Simulation summary

Crystal, Symmetry, Case, Theory, Remark, Result
ZnInGaO4, #160, "Al(Zn), ordered model, charge +1, no free-carrier scattering, averaged over directions", PBEsol (partly with r2SCAN force constants) + T-matrix and Boltzmann transport, "the same calculation in r2SCAN missed its lab check on dopants that give free carriers; the defect's scattering is probably a little low; the real, disordered material conducts heat much less well", defect density required to reduce the lattice thermal conductivity by 10% at 300 K 1.2e+20 cm⁻³
3C-SiC, #216, "Gd(C), charge +3, Gd relaxed off the site, no free-carrier scattering", PBEsol (partly with r2SCAN force constants) + T-matrix and Boltzmann transport, "the same calculation in r2SCAN missed its lab check on dopants that give free carriers; the defect's scattering is probably a little low; may not be converged in the phonon mesh; from a small supercell, whose images affect the defect strongly", defect density required to reduce the lattice thermal conductivity by 10% at 300 K 1.3e+18 cm⁻³; defect density required to reduce the lattice thermal conductivity by 50% at 300 K 2e+19 cm⁻³
AlN, -, "As(i), charge -1, no free-carrier scattering, averaged over directions", PBEsol (partly with r2SCAN force constants) + T-matrix and Boltzmann transport, "the same calculation in r2SCAN missed its lab check on dopants that give free carriers; the defect's scattering is probably a little low; rough, as an atom is too loosely held to be harmonic", defect density required to reduce the lattice thermal conductivity by 10% at 300 K 1e+18 cm⁻³; defect density required to reduce the lattice thermal conductivity by 50% at 300 K 1.7e+19 cm⁻³
Ge, -, "Bi(Ge), charge +1, no free-carrier scattering", r2SCAN + T-matrix and Boltzmann transport, this method missed its lab check on dopants that give free carriers, defect density required to reduce the lattice thermal conductivity by 10% at 300 K 8e+18 cm⁻³; defect density required to reduce the lattice thermal conductivity by 50% at 300 K 1.8e+20 cm⁻³
InAs, -, "Y(In), neutral", PBEsol (partly with r2SCAN force constants) + T-matrix and Boltzmann transport, the same calculation in r2SCAN missed its lab check; the host's gap nearly or wholly closes in this functional, defect density required to reduce the lattice thermal conductivity by 10% at 300 K 6.4e+18 cm⁻³; defect density required to reduce the lattice thermal conductivity by 50% at 300 K 1.3e+20 cm⁻³
bixbyite In2O3, -, "C(O), charge -1, 1 unpaired electron, no free-carrier scattering", r2SCAN + T-matrix and Boltzmann transport, this method missed its lab check on dopants that give free carriers; the defect's scattering is probably a little low; leaves out scattering by the defect's spin or reorientation; the change in the bonds probably reaches beyond the atoms calculated, defect density required to reduce the lattice thermal conductivity by 10% at 300 K 9.7e+19 cm⁻³
MgO, -, "La(Mg), charge +1, no free-carrier scattering", HSE06 (partly with r2SCAN force constants) + T-matrix and Boltzmann transport, the same calculation in r2SCAN missed its lab check on dopants that give free carriers; the defect's scattering is probably a little low, defect density required to reduce the lattice thermal conductivity by 10% at 300 K 1.4e+19 cm⁻³; defect density required to reduce the lattice thermal conductivity by 50% at 300 K 2e+20 cm⁻³
cubic diamond (C), -, "H(C), neutral, 1 unpaired electron, H relaxed off the site", HSE06 (partly with r2SCAN force constants) + T-matrix and Boltzmann transport, "the same calculation in r2SCAN missed its lab check; leaves out scattering by the defect's spin or reorientation; from a small supercell, whose images affect the defect strongly", defect density required to reduce the lattice thermal conductivity by 10% at 300 K 2e+18 cm⁻³; defect density required to reduce the lattice thermal conductivity by 50% at 300 K 2.7e+19 cm⁻³
zinc blende Ge0.5Si0.5, -, "H(i), ordered model, charge +1, no free-carrier scattering", r2SCAN + T-matrix and Boltzmann transport, "this method missed its lab check on dopants that give free carriers; the real, disordered material conducts heat much less well; rough, as an atom is too loosely held to be harmonic", defect density required to reduce the lattice thermal conductivity by 10% at 300 K 1.5e+19 cm⁻³; defect density required to reduce the lattice thermal conductivity by 50% at 300 K 3.3e+20 cm⁻³
α-Ga2O3, -, "Ti(Ga), charge +1, no free-carrier scattering, averaged over directions", r2SCAN + T-matrix and Boltzmann transport, this method missed its lab check on dopants that give free carriers; the defect's scattering is probably a little low, defect density required to reduce the lattice thermal conductivity by 10% at 300 K 3.6e+20 cm⁻³
GaAs, -, "C(Ga), charge +1, no free-carrier scattering", r2SCAN + T-matrix and Boltzmann transport, this method missed its lab check on dopants that give free carriers; the defect's scattering is probably a little low, defect density required to reduce the lattice thermal conductivity by 10% at 300 K 1.9e+19 cm⁻³; defect density required to reduce the lattice thermal conductivity by 50% at 300 K 3.6e+20 cm⁻³
wurtzite BeO, -, "Mg(Be), charge -2, no free-carrier scattering, averaged over directions", r2SCAN + T-matrix and Boltzmann transport, this method missed its lab check on dopants that give free carriers; the defect's scattering is probably a little low, defect density required to reduce the lattice thermal conductivity by 10% at 300 K 2.5e+18 cm⁻³; defect density required to reduce the lattice thermal conductivity by 50% at 300 K 2.8e+19 cm⁻³
InP, -, "Si(i), charge +2, no free-carrier scattering", r2SCAN + T-matrix and Boltzmann transport, this method missed its lab check on dopants that give free carriers; the defect's scattering is probably a little low, defect density required to reduce the lattice thermal conductivity by 10% at 300 K 3.4e+18 cm⁻³; defect density required to reduce the lattice thermal conductivity by 50% at 300 K 5.4e+19 cm⁻³
zinc-blende AlAs, F-43m, "interstitial O, neutral", PBEsol (partly with r2SCAN force constants) + T-matrix and Boltzmann transport, "the same calculation in r2SCAN missed its lab check; from a small supercell, whose images affect the defect strongly; rough, as an atom is too loosely held to be harmonic", defect density required to reduce the lattice thermal conductivity by 10% at 300 K 9.7e+18 cm⁻³; defect density required to reduce the lattice thermal conductivity by 50% at 300 K 1.4e+20 cm⁻³
GaP, -, "Al(Ga), neutral", r2SCAN + T-matrix and Boltzmann transport, this method missed its lab check, defect density required to reduce the lattice thermal conductivity by 10% at 300 K 2.9e+19 cm⁻³; defect density required to reduce the lattice thermal conductivity by 50% at 300 K 3.8e+20 cm⁻³
β-Si3N4, #176, "Ga(Si), charge -1, no free-carrier scattering, averaged over directions", r2SCAN + T-matrix and Boltzmann transport, this method missed its lab check on dopants that give free carriers; the defect's scattering is probably a little low; this method makes the pure crystal's conductivity far too high; a defect's relative effect may be much too large, defect density required to reduce the lattice thermal conductivity by 10% at 300 K 5e+18 cm⁻³; defect density required to reduce the lattice thermal conductivity by 50% at 300 K 7.8e+19 cm⁻³
sapphire (Al2O3), -, "H(O), charge -1, H relaxed off the site, like an interstitial beside a vacancy, no free-carrier scattering, averaged over directions", r2SCAN + T-matrix and Boltzmann transport, this method missed its lab check on dopants that give free carriers; the defect's scattering is probably a little low, defect density required to reduce the lattice thermal conductivity by 10% at 300 K 3e+19 cm⁻³; defect density required to reduce the lattice thermal conductivity by 50% at 300 K 4.6e+20 cm⁻³
rutile SnO2, P42/mnm, "Ca on Sn's site, charge -2, no free-carrier scattering, averaged over directions", r2SCAN + T-matrix and Boltzmann transport, this method missed its lab check on dopants that give free carriers; the defect's scattering is probably a little low, defect density required to reduce the lattice thermal conductivity by 10% at 300 K 3.9e+19 cm⁻³; defect density required to reduce the lattice thermal conductivity by 50% at 300 K 6.1e+20 cm⁻³
ZnO, -, "Hf(Zn), charge +2, no free-carrier scattering, averaged over directions", HSE06 (partly with r2SCAN force constants) + T-matrix and Boltzmann transport, the same calculation in r2SCAN missed its lab check on dopants that give free carriers; the defect's scattering is probably a little low; the change in the bonds probably reaches beyond the atoms calculated, defect density required to reduce the lattice thermal conductivity by 10% at 300 K 6.1e+18 cm⁻³; defect density required to reduce the lattice thermal conductivity by 50% at 300 K 1.1e+20 cm⁻³
GaN, -, "Sc(Ga), neutral, averaged over directions", HSE06 (partly with r2SCAN force constants) + T-matrix and Boltzmann transport, "the same calculation in r2SCAN missed its lab check; from a small supercell, whose images affect the defect strongly", defect density required to reduce the lattice thermal conductivity by 10% at 300 K 2.8e+19 cm⁻³; defect density required to reduce the lattice thermal conductivity by 50% at 300 K 3.6e+20 cm⁻³
monoclinic HfO2, P21/c, "C on Hf's site, charge -4, C relaxed off the site, like an interstitial beside a vacancy, no free-carrier scattering, averaged over directions", HSE06 (partly with r2SCAN force constants) + T-matrix and Boltzmann transport, the same calculation in r2SCAN missed its lab check on dopants that give free carriers; the defect's scattering is probably a little low; the host's anharmonic force constants fit less well than usual, defect density required to reduce the lattice thermal conductivity by 10% at 300 K 1.7e+19 cm⁻³; defect density required to reduce the lattice thermal conductivity by 50% at 300 K 2.3e+20 cm⁻³
rutile GeO2, P42/mnm, "P on Ge's site, charge +1, no free-carrier scattering, averaged over directions", r2SCAN + T-matrix and Boltzmann transport, this method missed its lab check on dopants that give free carriers; the defect's scattering is probably a little low, defect density required to reduce the lattice thermal conductivity by 10% at 300 K 7.9e+19 cm⁻³
zinc-blende AlP, F-43m, "vacancy on Al's site, charge -3, no free-carrier scattering", r2SCAN + T-matrix and Boltzmann transport, this method missed its lab check on dopants that give free carriers; the defect's scattering is probably a little low; the change in the bonds probably reaches beyond the atoms calculated; a lower structure may have been missed; this charge state may not be the stable one, defect density required to reduce the lattice thermal conductivity by 10% at 300 K 4.5e+18 cm⁻³; defect density required to reduce the lattice thermal conductivity by 50% at 300 K 6.4e+19 cm⁻³
cubic BAs, F-43m, "interstitial Ta, charge +1, no free-carrier scattering", PBEsol (partly with r2SCAN force constants) + T-matrix and Boltzmann transport, "the same calculation in r2SCAN missed its lab check on dopants that give free carriers; from a small supercell, whose images affect the defect strongly", defect density required to reduce the lattice thermal conductivity by 10% at 300 K 2.3e+17 cm⁻³; defect density required to reduce the lattice thermal conductivity by 50% at 300 K 2.3e+18 cm⁻³
zinc blende BP, #216, "N(i), charge +1, no free-carrier scattering", PBEsol (partly with r2SCAN force constants) + T-matrix and Boltzmann transport, "the same calculation in r2SCAN missed its lab check on dopants that give free carriers; from a small supercell, whose images affect the defect strongly", defect density required to reduce the lattice thermal conductivity by 10% at 300 K 2e+18 cm⁻³; defect density required to reduce the lattice thermal conductivity by 50% at 300 K 3.8e+19 cm⁻³
zinc blende BN, -, "S(N), charge +1, no free-carrier scattering", PBEsol (partly with r2SCAN force constants) + T-matrix and Boltzmann transport, the same calculation in r2SCAN missed its lab check on dopants that give free carriers; the defect's scattering is probably a little low, defect density required to reduce the lattice thermal conductivity by 10% at 300 K 1.1e+19 cm⁻³; defect density required to reduce the lattice thermal conductivity by 50% at 300 K 2.1e+20 cm⁻³
diamond cubic Si, Fd-3m, "interstitial Ti, charge +1, 3 unpaired electrons, no free-carrier scattering", HSE06 (partly with r2SCAN force constants) + T-matrix and Boltzmann transport, the same calculation in r2SCAN missed its lab check on dopants that give free carriers; leaves out scattering by the defect's spin or reorientation, defect density required to reduce the lattice thermal conductivity by 10% at 300 K 1.1e+19 cm⁻³; defect density required to reduce the lattice thermal conductivity by 50% at 300 K 1.7e+20 cm⁻³